Calculated properties

r2SCAN run on TiAl (P4/mmm), freestanding [100]-oriented nanowire, 0.56 nm in diameter,, indices of the four-atom cell, 6 atoms per repeat, as Al3Ti3 (remark: magnetic here, unlike the bulk, perhaps spuriously) finished: mean change in bond length on relaxing from the ideal cut = -3.8 %, largest distance between nuclei across the wire = 4.3 Å
r2SCAN run on Pt2Si (I4/mmm), free-standing 0.45 nm diameter [001] nanowire, 6 atoms per repeat, as Pt4Si2 (remark: partly reconstructed from the ideal cut) finished: mean change in bond length on relaxing from the ideal cut = -2.5 %, largest distance between nuclei across the wire = 3.4 Å
r2SCAN run on Pt2Al3 (P-3m1), freestanding [0001]-oriented nanowire, 0.97 nm in diameter,, 24 atoms per repeat, as Al14Pt10 finished: mean change in bond length on relaxing from the ideal cut = -1.5 %, largest distance between nuclei across the wire = 8.5 Å
r2SCAN run on Ti (P63/mmc), free-standing 1.07 nm diameter [0001] nanowire, 24 atoms per repeat (remark: magnetic here, unlike the bulk, perhaps spuriously) finished: mean change in bond length on relaxing from the ideal cut = -1.9 %, largest distance between nuclei across the wire = 8.7 Å
r2SCAN run on Ni2Al3 (P-3m1), freestanding [2-1-10]-oriented nanowire, 1.15 nm in diameter,, 31 atoms per repeat, as Al19Ni12 finished: mean change in bond length on relaxing from the ideal cut = -0.8 %, largest distance between nuclei across the wire = 11.0 Å
r2SCAN run on Ta2N (P-3m1), freestanding [2-1-10]-oriented nanowire, 0.47 nm in diameter,, 4 atoms per repeat, as Ta2N2 (remark: magnetic here, unlike the bulk, perhaps spuriously) finished: mean change in bond length on relaxing from the ideal cut = -7.6 %, largest distance between nuclei across the wire = 2.7 Å
r2SCAN run on Re (P63/mmc), freestanding [0001]-oriented nanowire, 1 nm in diameter,, 24 atoms per repeat finished: mean change in bond length on relaxing from the ideal cut = -1.9 %, largest distance between nuclei across the wire = 8.1 Å
r2SCAN run on Al (Fm-3m), freestanding [111]-oriented nanowire, 2.41 nm in diameter,, 199 atoms per repeat finished: mean change in bond length on relaxing from the ideal cut = -0.3 %, largest distance between nuclei across the wire = 23.3 Å